First-principles data

A C interstitial next to an O interstitial in diamond cubic Si (space group No. 227) (charge +1, spin 1/2, about Cs symmetry, nucleus: C with 3 Si at 1.79 to 1.82 Å, part of the defect and with the most spin) was studied in HSE06 (remark: sensitive to the k-mesh; rough, as it's sensitive to the k-mesh), where its isotropic ¹³C hyperfine coupling a equals 49.9 MHz and its axial ¹³C hyperfine coupling b (A∥ = a + 2b) equals 47.6 MHz.
The reaction N2H4 → NHNH2* + H* (dissociative adsorption) on clean Ir(111) (1.02 nm² supercell) was studied in transition-state theory on RPBE//r2SCAN+rVV10 (remark: r2SCAN+rVV10 missed its lab check on barriers), where its log10 of the rate constant of crossing the barrier in s⁻¹ (from the adsorbed state, 100 °C) equals 5.1, its log10 of the rate constant of crossing the barrier in s⁻¹ (from the adsorbed state, 200 °C) equals 6.7, its log10 of the rate constant of crossing the barrier in s⁻¹ (from the adsorbed state, 300 °C) equals 7.7 and its log10 of the rate constant of crossing the barrier in s⁻¹ (from the adsorbed state, 400 °C) equals 8.5.